DFT results

With HSE, we obtain for ruthenium interstitial migration in 3C-CSi (path: the lowest for long-range travel, charge +2) (remark: not checked against measurements) a migration barrier of 3.52 eV. Calculations on the reaction Si-H* + B2H6 → Si-B2H5* + H2 (ligand exchange on a hydrogen-ended surface) on dimerized Si(100)-(2×1), θ(H) = 1 ML, one H on every dimer atom (periodic surface cell, 1.18 nm²) with rev-vdW-DF2//r²SCAN+rVV10 (remark: not checked against measurements; other bonds change too) yield an energy of the separated products relative to the separated reactants of -0.05 eV, a product-complex energy relative to the separated reactants (products adsorbed, not yet desorbed) of -0.10 eV and a desorption energy of the volatile product of 0.05 eV. With a mean-field microkinetic model on rev-vdW-DF2 (worse than guessing on published processes), we obtain for Ir growth on Ir(111) by thermal ALD with (EtCp)Ir(cod)–CH3CH2I–H2 cycles (doses: 10 Pa for 2 s then 100 Pa for 10 s then 100 Pa for 10 s, with 5 s purges, cod: 1,5-cyclooctadiene) (remark: this model missed its lab check; the model has no sink for the precursor's carbon, so any that stays limits growth; no growth of Ir, with solid C favoured; that may be false, as this functional puts deposition too far uphill) a net Ir deposition per ALD cycle at 200 °C of 0.00 atoms/nm² and a net Ir deposition per ALD cycle at 300 °C of 0.045 atoms/nm². With r²SCAN+rVV10, we obtain for copper (111) surface, bare before adsorption, with 18.2 × 10¹⁴ O atoms/cm² adsorbed (0.66 nm^2 surface supercell) (remark: a rebuilt layer, which a real surface needn't reach; from a provisional projection; r2SCAN+rVV10's magnetism here may be an artefact) an initial-state average ICOHP of the back bonds to Cu left unbroken, for surface Cu that gains 1 added O neighbours of -0.83 eV and a post-modification mean ICOHP of surviving Cu-Cu back bonds at surface Cu bonded to 1 added O of -0.78 eV. Calculations on a slab model of the orthorhombic Pca21 Hf0.5Zr0.5O2 (001) surface (free-standing, 6 cation layers) (polar axis c, Hf and Zr in alternate planes, 1×2 cell, with 2 × (OH⁻ added on the positive face and H⁺ added on the negative face), doped with 1 Sr for Hf and 1 O vacancy per 53 Å² cell, dopants in the outermost cation layer at the polarization's negative face) with r²SCAN on r²SCAN+rVV10 geometries (remark: not checked against measurements) yield a solution energy with chemical potentials set by B1 SrO and m-HfO2 of -1.522 eV per Sr. Calculations on the 24 Ga atoms in amorphous InGaZnO4 of low density (5.53 g/cm³) (defect-free, quenched sample 5) with r²SCAN (remark: such values missed their lab check; a learned potential made the glass) yield a site-averaged absolute value of C_Q for ⁷¹Ga (all Ga sites) of 17.3 MHz, a magnitude of the ⁷¹Ga quadrupole coupling constant C_Q averaged over the 21 atoms with 4 O nearest neighbors of 17.5 MHz and a magnitude of the ⁷¹Ga quadrupole coupling constant C_Q averaged over the 3 atoms with 5 O nearest neighbors of 16.0 MHz. Calculations on the gas-phase dissociative ionization e⁻ + Pt(CO)2(NCMe) → Pt(CO)(NCMe) + CO⁺ + 2 e⁻ (NCMe: acetonitrile) with r²SCAN-D4//ωB97X-D3(BJ) (remark: not checked against measurements) yield a thermochemical threshold at 0 K of 14.74 eV. Calculations on the band of the Si-N stretch of NH2 bonded to Si (mixed with the motion of the slab's own bonds; 2 modes per cell) at the reacting site before the step N-H* + SiMe2(NMe2)2 → N-SiMe2(NMe2)* + HNMe2 on β-Si3N4(0001) functionalized with NH2 at 6.0/nm² and NH at 6.0/nm² (supercell cross-section 1.5 nm²) with GGA-PBEsol (remark: such values missed their lab check in r2SCAN+rVV10) yield a harmonic vibrational frequency (intensity-weighted average) of 826 cm-1. With rev-vdW-DF2, we obtain for O adatom on a freestanding SnO monolayer (remark: one charge is never the lowest in HSE06 (negative U); such values missed their lab check) a (1+/2+) level relative to the valence band maximum of -0.01 eV, a (1+/2+) level's depth below the conduction band minimum of 3.05 eV, a Fermi-level position of the +2/+1 charge-state transition, with the vacuum level as zero of -5.59 eV, a (0/1+) level relative to the valence band maximum of 0.04 eV, a (0/1+) level's depth below the conduction band minimum of 3.01 eV and a Fermi-level position of the +1/0 charge-state transition, with the vacuum level as zero of -5.55 eV. With r²SCAN, we obtain for a Ga atom (bonded to 5 O; 3.02 Å from the defect) at interstitial H (charge +1; as a hydroxyl; nearest metals Ga at 2.3 Å, Ga at 2.4 Å, Ga at 2.4 Å, Ga at 2.8 Å and Ga at 3.0 Å) in Ga2O3 in the amorphous phase (remark: not checked against measurements; a learned potential made the glass; without the cell's charged background, about 0.2 eV higher per unit of positive charge; with the core hole its sign may differ) an initial-state Ga 1s core-level binding energy shift relative to the Ga average in the defect-free film of 0.02 eV and a Ga 1s BE shift (initial state only, same atom, defective minus pristine) of 0.17 eV. With r²SCAN-D4/SMD//B3LYP-D4 with no outer waters, we obtain for the displacement of 2 H2O from aqueous [Ga(C2H8N2)(H2O)4]³⁺ by one C2H8N2 to form [Ga(C2H8N2)2(H2O)2]³⁺ (ligand, in any protonation state: ethylenediamine) (remark: the same calculation in ωB97M-V/SMD missed its lab check; the method's mean absolute error on like measurements is 8.8 log units) a base-10 logarithm of the binding constant K at 25 °C of 15.8. Calculations on a single F atom inserted into amorphous Ti37Al27C36 (in one cell, at the highest saddle of the easiest endless path, with nearby atoms Al 1.78, Ti 2.06, Al 2.21 Å away, without zero-point energy) with PBEsol on rescaled r²SCAN geometries (remark: not checked against measurements; for H in metallic glasses such barriers are mostly above the measured ones; a learned potential made the glass) yield an activation energy for permeation per atom relative to F2 gas of -2.30 eV. With ωB97M(2)//PBE0-D3(BJ), we obtain for the gas-phase reaction Ni(PF3)2 → Ni(PF3) + PF3 (remark: this method missed its lab check) a bond dissociation enthalpy (BDE) at 298 K of 178.0 kJ/mol. Calculations on the gas-phase dissociative ionization e⁻ + WO3 → WO2⁺ + O + 2 e⁻ with CCSD(T)//ωB97X-D3(BJ) (remark: not checked against measurements) yield a thermochemical threshold at 0 K of 14.80 eV. With GGA-PBEsol, we obtain for wurtzite-type Al0.83Sc0.17N with lutetium substituted on 12.5% of the cation sites (stress-free, Al34Sc8Lu6N48 SQS supercell, one configuration, monodomain) (remark: not checked against measurements) an e33 of 2.42 C/m2, an e31 of -0.76 C/m2, an e15 of -0.27 C/m2 and an effective piezoelectric stress coefficient e31,f of a clamped film of -2.26 C/m2. With r²SCAN-D4//ωB97X-D3(BJ), we obtain for the gas-phase dissociative electron attachment e⁻ + ZrClBr2 → ZrClBr + Br⁻ (remark: not checked against measurements) a thermochemical threshold at 0 K of 1.31 eV. With PBEsol + Boltzmann transport, we obtain for hcp Ru(11-20) with one surface Ru vacancy per cell (periodic surface cell of 80 Å²) (remark: the same calculation in r2SCAN missed its lab check) a diffuse scattering fraction 1 - p (0 for specular scattering) of 0.811, an excess resistivity × film thickness per surface, thick-film limit, mean over current directions of 6.27 μΩ cm nm, a thickness-normalized surface resistivity contribution, Δρ·t per surface, thick film, [0001] current direction of 3.63 μΩ cm nm, a thickness-normalized surface resistivity contribution, Δρ·t per surface, thick film, [1-100] current direction of 8.90 μΩ cm nm, a diffuse scattering cross-section per defect, σ_diff of 15.4 Å² and a surface-defect resistivity increase times thickness, referred to the clean surface, per 1 nm⁻² of defects of 1.19 μΩ cm nm. With r²SCAN, we obtain for the arsenic-hydrogen pair (As_Si–H_i) in α-quartz O2Si [P3_221, #154] (defect charge of 0) (remark: such values missed their lab check) an O 1s XPS binding energy shift from the pristine host (initial-state approximation, one atom 3.7 Å away from the defect center) of 0.18 eV, an O 1s XPS binding energy shift from the pristine host (initial-state approximation, one atom 3.8 Å away from the defect center) of 0.08 eV, an O 1s XPS binding energy shift from the pristine host (initial-state approximation, one atom 4.2 Å away from the defect center) of 0.15 eV, an initial-state O 1s core-level binding-energy shift relative to the perfect crystal, averaged over 2 atoms 4.3 Å from the defect center of -0.24 eV and an O 1s XPS binding energy shift from the pristine host (initial-state approximation, one atom 4.4 Å away from the defect center) of 0.17 eV. With rev-vdW-DF2, we obtain for Na adatom on freestanding monolayer 1T-HfS2 (remark: depends on the cell's size; not checked against measurements) a binding energy of the free neutral atom to the sheet (positive if bound) of 2.33 eV. Calculations on the gas-phase reaction Ta(vinyl)F4 → TaHF4 + C2H2 with CCSD(T)//PBE0-D3(BJ) (remark: not checked against measurements) yield a one-step activation enthalpy at 298 K of 199.7 kJ/mol. Calculations on interstitial Mo in B-Ta2O5 [C2/c] with HSE (remark: a lower state may be missing; less sure for a partly filled d or f shell; a charge may not be stable; the host's gap is unsure; this method missed its lab check) yield a (2+/3+) level relative to the valence band maximum of 3.45 eV, a (2+/3+) level's depth below the conduction band minimum of 1.31 eV, a (1+/2+) level relative to the valence band maximum of 3.50 eV and a (1+/2+) level's depth below the conduction band minimum of 1.26 eV. With r²SCAN, we obtain for near-interface O vacancy in Si4O5N2/Si(001) (0.3 Å into the amorphous Si4O5N2 from interface 1, total charge 0, reaction: Si-Si + H2 → Si-H + H-Si) (remark: one path at one site in one model; not checked against measurements) an initial-state energy relative to the isolated neutral site and gas-phase H2 of 0.57 eV, a TS energy referenced to the separated reactants, neutral site and gas-phase H2 of 1.96 eV and a final-state energy relative to the isolated neutral site and gas-phase H2 of -0.25 eV. Calculations on polar orthorhombic (Pca21) HfO2 with Sc on 3.12% of the cation sites and Nb on 3.12% of the cation sites (stress-free, one quasi-random Hf30ScNbO64 cell, single domain, axis 1 the long one and 3 along the polarization as counted from fluorite) with GGA-PBEsol (remark: not checked against measurements) yield an elastic stiffness constant C11 of 386 GPa, an elastic stiffness constant C22 of 396 GPa, an elastic stiffness constant C33 of 387 GPa, an elastic stiffness constant C23 of 130 GPa, an elastic stiffness constant C13 of 116 GPa and an elastic stiffness constant C12 of 150 GPa. Calculations on wurtzite AlN with Sr on 25% of the cation sites and Ti on 25% of the cation sites (stress-free, one quasi-random Al24Sr12Ti12N48 cell) with DFT-LDA yield a piezoelectrically stiffened longitudinal sound velocity along the c axis of 7.12 km/s. Calculations on antipolar orthorhombic (Pbca) ZrO2 with Sr on 3.12% of the cation sites and compensating vacancies on 1.56% of the O sites (clamped to the polar phase's (111) plane at -2% biaxial strain, in its own lowest orientation, one quasi-random Zr31SrO63 cell) with DFT-LDA (remark: not checked against measurements) yield an energy relative to the polar o-phase (Pca2_1) film of -20.3 meV per formula unit. Calculations on an interstitial magnesium atom (Mg_i) in zincblende AsGa [F-43m, #216] with HSE (remark: a lower state may be missing; this method missed its lab check) yield a highest stable charge state of 2 e and a lowest thermodynamically stable charge state of 0.00 e. Calculations on Cl* + Si2H6* → HCl* + SiH3SiH2* on Si-terminated TaSi2(10-12) with harmonic transition-state theory on RPBE//rev-vdW-DF2 (remark: a lower path, on which other bonds change too, may exist) yield a log10 of the reverse rate constant in s⁻¹ at 300 °C, per site at unit coverages of 2.9. With HSE, we obtain for chromium replacing aluminum (Cr_Al) in alpha-Al2O3 [R-3c, #167] (charge 0, spin 3/2, about C3 symmetry, nucleus: O with 3 Al at 1.84 to 1.96 Å and 1 Cr at 1.94 Å, 1.94 Å from the atom with the most spin, mean of 3 alike) a ¹⁷O hyperfine coupling (Axx + Ayy + Azz)/3 of 2.11 MHz, a ¹⁷O anisotropic HFCC A_aniso (A∥ = A_iso + 2A_aniso) of 1.52 MHz, a nuclear quadrupole coupling constant of ¹⁷O of 2.44 MHz, a η of 0.57, a ∫(ρ↑ − ρ↓) dV over the atom's Voronoi cell of 0.033 electrons and an integrated s spin density inside the atomic PAW sphere of -0.001 electrons. With RPBE//r²SCAN+rVV10, we obtain for AlN(10-10), with one OH on each top Al and one H on each top N, after adsorbing 2.2 HF per nm² (0.93 nm^2 surface supercell) (remark: a rebuilt layer, which a real surface needn't reach; the starting surface has a lower form) a ΔE_vac vs. the unmodified surface (referenced to the potential deep in the slab) of -0.85 eV. With r²SCAN+rVV10 + SOC, we obtain for Ru_W–V_Se complex in free-standing monolayer 2H-WSe2 (remark: such values missed their lab check) a (0/1+) level relative to the valence band maximum of -0.16 eV, a (0/1+) level's depth below the conduction band minimum of 1.57 eV, a Fermi-level position of the +1/0 charge-state transition, with the vacuum level as zero of -5.25 eV, a (1−/0) level relative to the valence band maximum of 1.28 eV, a (1−/0) level's depth below the conduction band minimum of 0.14 eV and a Fermi-level position of the 0/-1 charge-state transition, with the vacuum level as zero of -3.81 eV. With PBE0-D3(BJ)//ωB97X-D3(BJ), we obtain for the gas-phase dissociative ionization e⁻ + GaMeI2 → GaI2⁺ + CH3 + 2 e⁻ (remark: not checked against measurements) a thermochemical threshold at 0 K of 10.30 eV. With HISS, we obtain for the N dopant at the O site of amorphous In-Zn-O with cation ratio In:Zn = 5:1 (O site, d(In–O) = 2.04, 2.11, 2.15 Å in the defect-free cell, EF = E_CBM, chemical potentials from ½N2 and ½O2) (remark: a learned potential made the glass; not checked against measurements, and a related check on crystals missed; a single hole may be bound too weakly; one site in one model) a ΔEf (charge 0) of 4.58 eV.